crystal & theory & rms group velocity of electrons at the Fermi energy [10⁵ m/s] & ω$_{p}$ (E ∥ a) [eV] & plasma frequency along the b axis [eV] & ω$_{p}$,c [eV] \\
\hline
hR24-WB$_{3}$ & r²SCAN & 6.32 & 3.13 & 3.13 & 3.36 \\